Calculated properties

formula & space group & case & theory & remark & result & measured \\
\hline
monoclinic LaTaO$_{4}$ & C2/c & - & HSE06 & - & calculated E$_{g}$ 5.69 eV & - \\
tetragonal MgMnVF$_{6}$ & P4$_{2}$nm & temperature: 300 & r2SCAN+U & - & r2SCAN+U BTE 4ph share of heat-carrying phonon scattering at T = 300 K 10.7 %; r2SCAN+U BTE phonon MFP at 50% thermal conductivity accumulation at 300 K 23.2 nm & - \\
tetragonal Cu$_{2}$HgSiSe$_{4}$ & I-42m & - & r²SCAN & - & mean atomic volume 22.5 A^3/atom & - \\
cubic NaY$_{3}$Se$_{4}$ & Pm-3m & - & r²SCAN & - & net spin moment 0.00 Bohr magnetons per atom & - \\
tetragonal Sc$_{4}$TaN$_{5}$ & I4/m & double counting: following, bands: r2scan, kelvin: 600, wavelength: 633 & r2SCAN+DMFT at 600 K with no U on the anions, paramagnetic & - & lowest plasmon energy (DMFT, best-conducting or mean polarization) 2.17 eV & - \\
KPdSe2 & R-3m & - & r²SCAN & - & E$_{form}$ -0.72 eV atom⁻¹ & - \\
monoclinic Ag$_{2}$TiO$_{3}$ & C2/c & - & r2SCAN+U & - & net spin moment 0.00 Bohr magnetons per atom & - \\
Cu2AuTaTe4 & P-42m & temperature: 600, bands: hse06, carriers: electrons, doping: 19 & r2SCAN's bands fitted to HSE06's (with spin-orbit coupling) & - & SOC-included HSE06 gap of the input bands 1.35 eV & - \\
cubic NbReTe(110) surface & F-43m & - & r²SCAN & - & E$_{surf}$ 1.69 J m-2 & - \\
trigonal In$_{2}$Te(01-11) surface & P-3m1 & - & r2SCAN+rVV10 & - & electron work function 3.79 eV & - \\
rhombohedral Ca$_{2}$FeTaO$_{6}$ & R3 & - & r2SCAN+U+rVV10 & - & E$_{form}$ -3.00 eV atom⁻¹ & - \\
Li2LaScCd2Sb4 & P-3m1 & - & GGA-PBEsol & - & bulk modulus B 52 GPa & - \\
rhombohedral CsLaS$_{2}$ & R-3m & temperature: 300 & Boltzmann equation in PET-MAD, on a structure that the potential relaxed and DFT didn't & - & proportion of lattice thermal conductivity due to interband phonon tunnelling at 300 K (Boltzmann transport, machine-learned interatomic potential) 1.88 %; 4-phonon scattering normalised by total scattering for heat-transporting modes at 300 K (phonon Boltzmann equation, MLFF) 12.4 %; thermal-conductivity-weighted median phonon mean free path at 300 K from the BTE with a machine-learning interatomic potential 18.4 nm; BTE-calculated a-axis lattice thermal conductivity κ$_{L}$ at T = 300 K using a machine learning potential (MLP) 3.39 W m-1 K-1; κ$_{L}$ along b at 300 K (BTE, MLIP) 3.39 W m-1 K-1; c-axis lattice thermal conductivity at 300 K from the Boltzmann transport equation with a machine-learned potential 2.13 W m-1 K-1 & - \\
orthorhombic Bi$_{2}$Ti$_{2}$O$_{7}$ & Ima2 & - & r2SCANh & - & electronic part of the relative permittivity (ε$_{el}$) 5.90; frequency of the lowest Γ-point optical mode 40 cm-1; max. Gamma-point phonon frequency (incl. LO/TO splitting) 795 cm-1 & - \\
tetragonal BeAl$_{2}$GeN$_{4}$ & I-4 & - & DD-RSH-CAM with spin-orbit coupling & - & calculated bandgap difference (lowest direct − fundamental, DD-RSH-CAM) 0.00 eV & - \\
monoclinic Tl$_{2}$Ta$_{4}$O$_{11}$ & C2/c & - & HSE06 & - & calculated E$_{g}$ 3.16 eV & - \\
tetragonal Gd$_{2}$Y$_{2}$O$_{4}$TeF$_{2}$ & I4/mmm & - & HSE06 & - & maximum local moment m$_{max}$ 6.86 μ_B; J$_{s}$ 0.00 T; magnetic energy difference ΔE = E$_{other}$ − E$_{FM}$ (lowest-energy other order) -2 meV per magnetic atom & - \\
monoclinic CuHgO$_{2}$ & P2$_{1}$/c & - & r2SCAN+U & - & density 9.47 g/cm3; decomposition energy (negative if stable) 42 meV/atom & - \\
trigonal CeHfSbO$_{6}$ & P312 & temperature: 300 & Boltzmann equation in r2SCAN & without scattering by spins & average lattice thermal conductivity at 300 K from the Boltzmann transport equation with r2SCAN 7.25 W m-1 K-1; lattice thermal conductivity along the least conductive direction at 300 K (r2SCAN) 5.70 W m-1 K-1; κ$_{L}$ anisotropy (max/min) at 300 K from the r²SCAN phonon BTE 1.41 & - \\
monoclinic AgZn$_{2}$GaSe$_{4}$ & Pc & - & r²SCAN & - & net spin moment 0.00 Bohr magnetons per atom & - \\
tetragonal Sc$_{2}$PdAu$_{3}$ & P4mm & - & r2SCAN, from the optical spectrum & - & free-carrier plasma energy 4.34 eV & - \\
orthorhombic LiBaN & Pnma & - & r2SCAN+rVV10 & - & mean atomic volume 18.2 A^3/atom & - \\
cubic NiO & Fm-3m & temperature: 300, grain: 20 & GGA-PBEsol & without scattering by spins & maximum directional κ$_{lat}$ at T = 300 K from the phonon BTE with PBEsol force constants 17.43 W m-1 K-1; orientation-averaged κ$_{ph}$ at 300 K with all elements monoisotopic, from PBEsol Boltzmann transport 18.07 W m-1 K-1; a-axis lattice thermal conductivity at 300 K (BTE, PBEsol) 17.43 W m-1 K-1; κ$_{L}$ along b at 300 K (BTE, PBEsol) 17.43 W m-1 K-1; κ$_{L}$ along the c axis at 300 K from the phonon BTE with PBEsol 17.43 W m-1 K-1 & thermal conductivity = 0.37 W/(cm K) (single crystal, 310 K), thermal conductivity = 45 W/(m K) (298 K) \\
half-Heusler MgAuSn & F-43m & (110) surface & r²SCAN & - & electron work function 4.37 eV & - \\
RbHg3Cd3GeAs3S12 & R3 & - & HSE06 & - & calculated minimum direct band gap 2.77 eV & - \\
cubic Ag$_{3}$TaTe$_{4}$ & P-43m & temperature: 300 & r²SCAN & - & r2SCAN BTE lattice thermal conductivity along c at 300 K 2.31 W m-1 K-1 & - \\
HgSb2 & P-3m1 & - & r2SCAN+rVV10 & - & spin polarization P of the electric current (P < 0 for minority spin) 0.00 %; r.m.s. velocity on the Fermi surface 10.50 10⁵ m/s; minimum directional plasma frequency 5.47 eV; resistivity scaling figure of merit ρ$_{0}$ × λ 16.8 10⁻¹⁶ Ω m²; ρ$_{0λ}$ along the optimal transport axis 14.7 10⁻¹⁶ Ω m²; ρ$_{0λ}$ along the worst transport axis 18.1 10⁻¹⁶ Ω m² & - \\
TaSi2P4 & R3m & - & optB86b-vdW & - & E$_{form}$ -0.32 eV atom⁻¹ & - \\
C12H14BN & P1 & - & G0W0 from r2SCAN & - & calculated direct–fundamental quasiparticle gap difference (G₀W₀, electron–hole interaction neglected) 0.01 eV & - \\
AuGaTe2 & I-42d & - & r2SCAN+rVV10 & - & net spin moment 0.00 Bohr magnetons per atom & - \\
tetragonal ZnSnGe$_{4}$As$_{2}$ & P-4m2 & - & r2SCAN+rVV10 & - & E$_{form}$ -0.06 eV atom⁻¹ & - \\
tetragonal Cs$_{4}$Re$_{2}$O$_{9}$ & P4/n & - & r2SCAN0 & - & electronic part of the relative permittivity (ε$_{el}$) 2.22; frequency of the lowest Γ-point optical mode -16 cm-1; max. Gamma-point phonon frequency (incl. LO/TO splitting) 1052 cm-1 & - \\